1. NH3 adsorbed on Ru(0001) precovered with 2.5 acac per nm², 1.59 nm² cell, acac: acetylacetonate: r2SCAN+rVV10//rev-vdW-DF2 (remark: the same calculation in rev-vdW-DF2 missed its lab check on clean surfaces; the clean surface's cell may differ in width) change in adsorption energy from the clean surface (positive if weaker) -0.18 eV
2. H₂ on O-precovered Rh(111) (11.9 O/nm²), 1.01 nm² surface supercell: rev-vdW-DF2 (remark: this method missed its lab check on clean surfaces; it may split as it lands) change in adsorption energy from the clean surface (positive if weaker) 0.37 eV
3. MoCl₄ adsorbed on the Mo(110) surface precovered with 10.7 × 10^14 NH/cm², 1.12 nm² surface supercell: rev-vdW-DF2 (remark: this method missed its lab check on clean surfaces; the layer rearranges into a higher form than its reference, and a lower one may exist; an adsorbed state may be short-lived; it may split as it lands) change in adsorption energy from the clean surface (positive if weaker) 3.26 eV
4. SiH₃ on Si-precovered Ir(111) (7.8 Si/nm²), 1.03 nm² surface supercell: RPBE//rev-vdW-DF2 (remark: the same calculation in rev-vdW-DF2 missed its lab check on clean surfaces; an adsorbed state may be short-lived) change in adsorption energy from the clean surface (positive if weaker) 0.19 eV
5. CoCp(CO)2 adsorbed on Co/Si-terminated CoSi(100) precovered with 20.5 Co per nm², 1.56 nm² surface supercell: RPBE//rev-vdW-DF2 (remark: the same calculation in rev-vdW-DF2 missed its lab check on clean surfaces; may include the slab's own magnetism; a pose with a barely broken bond is lower; an adsorbed state may be short-lived; it may split as it lands; it binds differently on the clean surface) change in adsorption energy from the clean surface (positive if weaker) 0.03 eV
6. atomic Cu adsorbed on Al-terminated θ-CuAl2(001) precovered with 10.9 Al per nm², 1.46 nm² surface supercell: r2SCAN+rVV10//rev-vdW-DF2 (remark: the same calculation in rev-vdW-DF2 missed its lab check on clean surfaces; the surface itself rearranges) change in adsorption energy from the clean surface (positive if weaker) -0.96 eV
7. Al(CH3CH(CH2)CH3)3 adsorbed on Al/Ni-terminated NiAl(110) precovered with 3.0 (Cp) per nm², 1.64 nm² surface supercell: RPBE//rev-vdW-DF2 (remark: the same calculation in rev-vdW-DF2 missed its lab check on clean surfaces; it may split as it lands; an adsorbed state may be short-lived; it binds differently on the clean surface) change in adsorption energy from the clean surface (positive if weaker) -0.15 eV